formula; space group; case; theory; remark; result; measured
NbTiN; P4/nmm; -; GGA-PBEsol; -; lowest Γ-point phonon frequency excluding acoustic modes (imaginary reported as negative) 136.5 cm⁻¹; -
Ti2PtAl3; P63/mmc; +3% biaxial strain in the (0001) plane; PBEsol+SOC; -; "mean density of states in a window of roughly ±0.4 eV centred on EF 0.912 states/eV per atom; maximum local spin moment 0.424 μB; maximum absolute m_orb over all atomic sites 0.005 μB"; -
KAuSe; P4/nmm; -; PBEsol+SOC; doubtful: so small a gap may close between the k-points; computed band gap 0.03 eV; -
Ni3Sn-type Ni3In; -; -; LDA; -; total magnetic moment per atom 0.00 μ_B/atom; -
Sr3MnN3; P63/m; spins ferromagnetic; r²SCAN; doubtful; total magnetic moment per atom 0.19 μ_B/atom; -
Ti2MnPt2CuSn2; P-4m2; -; GGA-PBEsol; -; lowest Γ-point phonon frequency excluding acoustic modes (imaginary reported as negative) 63.60 cm⁻¹; -
Y2ScGaO6; R-3; -; SevenNet-l3i5+D3(BJ) (machine-learned potential); -; "Voigt–Reuss–Hill shear modulus 62.55 GPa; E_VRH 162.8 GPa; C11 302.1 GPa; C12 141.8 GPa; C13 59.19 GPa; C33 178.0 GPa"; -
Ba4IrS6; R-3c; -; r²SCAN; -; "ρ_calc 5.187 g cm⁻³; average distance from each atom to its closest neighbor 2.699 Å; unit-cell edge length a 11.83 Å; lattice parameter c 14.79 Å; mean distance between the S site and its first-shell neighbors 2.454 Å"; -
Hf4MoCN4; I4mm; -; r²SCAN; -; volume per atom 11.4 Å³ per atom; -
MnCo3; P-6m2; -; HSE; doubtful: it includes the strain energy of another functional's geometry; formation energy from the elements 0.39 eV/atom; -
Mg2CuFeO3Se; P4/nmm; -; GGA-PBEsol; doubtful: a reported test of magnetic order or of stability may not show what is said of it; total magnetic moment per atom 0.44 μ_B/atom; -
LuHI2; P63/mmc; at the lattice parameters of LaHI2; rev-vdW-DF2; -; computed direct band gap 2.505 eV; -
Be2CuScTe4; I-42m; -; LDA; -; volume per atom 24.8 Å³ per atom; -
Ta7Ru; Im-3m; -; HSE12s; -; "νH 0.394; speed of sound (longitudinal, polycrystalline) 4.169 km/s; transverse sound velocity vt of the polycrystalline aggregate 1.742 km/s; ΘD (elastic) 226.7 K"; -
β-boric oxide; Cmc21; -; GGA-PBEsol; -; formation energy from the elements -2.49 eV/atom; B2O3 (amorphous): formation enthalpy -1245.2 kJ/mol, or -2.5811 eV/atom (298 K)
Co2BiCu2In; P3m1; -; MS-B86bl; -; "mean density of states in a window of roughly ±0.2 eV centred on EF 0.543 states/eV per atom; spin polarisation of the electronic states near the Fermi level -32.14 %; maximum local spin moment 1.587 μB"; -
ZrS2; Fd-3m; -; GW (G₀W₀@HSE06); -; computed band gap 1.67 eV; ZrS2 (P-3m1): band gap 1.82 eV
Hf2V3Cu; R-3m; -; LDA; -; mean density of states in a window of roughly ±0.2 eV centred on EF 1.119 states/eV per atom; -
Ni9GeSb2; P4/mmm; -1% [001] uniaxial strain; r²SCAN; -; "mean density of states in a window of roughly ±0.4 eV centred on EF 0.681 states/eV per atom; E(ε) − E(0) 0.678 meV per atom; uniaxial tensile stress (negative in compression) -1.774 GPa"; -
ordered Cd0.2Hg0.6Mg0.2Te; R3m; -; GGA-PBEsol; doubtful: the gap is so narrow that the bands may be crossed or inverted; computed direct band gap 0.046 eV; -
ordered Hf0.5Zr0.5Sb0.5As0.5; P3m1; -; MS2; doubtful: it includes the strain energy of another functional's geometry; energy relative to the P-6m2 ordering 0.784 meV per atom; -
orthorhombic caesium lead bromide; -; -2.4% [010] uniaxial strain; SOGGA11-X; -; computed band gap 5.42 eV; -
C7H6Bi2; P21; -; HSE06+D3; -; mean distance between the Bi site and its first-shell neighbors 1.948 Å; -
As2SSe2; R-3m; -1.2% [11-20] uniaxial strain; vdW-DF-C09; -; hole conductivity effective mass (directional harmonic mean) 0.353 m₀; -
Ti6Ga2N; Fm-3m; -; rSCAN; -; computed band gap 0.00 eV; -
NiFe; P42/mmc; relaxed from Pmmm; PBEsol+DMFT; -; "maximum dynamically screened moment of a d shell in the paramagnetic state 2.204 μB; largest instantaneous d-electron local moment 2.565 μB"; -
Cu2Sb-type manganese aluminum germanide; -; -1% [100] uniaxial strain; HSE; doubtful; "E(ε) − E(0) 0.593 meV per atom; uniaxial tensile stress (negative in compression) -1.269 GPa"; -
SnGeSi3; Imm2; -; r²SCAN; -; "unit-cell edge length a 4.029 Å; unit-cell edge length b 20.14 Å; lattice parameter c 5.724 Å; ρ_calc 3.941 g cm⁻³; average distance from each atom to its closest neighbor 2.423 Å"; -
Cd5HgS5Se; Cm; -; GLLB-SC; -; computed band gap 1.65 eV; -
YO2; I41/amd; -; r²SCAN; -; "reflectance (589 nm) 48.81 %; index of refraction n for 589 nm light 0.637; imaginary refractive index (589 nm) 1.517; index of refraction n for 193 nm light 1.924; imaginary refractive index (193 nm) 0.032"; -
InIrF6; R-3; -; N12-SX; -; computed direct band gap 3.583 eV; -
MnRh2Sb; I4/mmm; -; GGA-PBEsol; doubtful; MAE (positive for easy axis) -0.152 meV per atom; -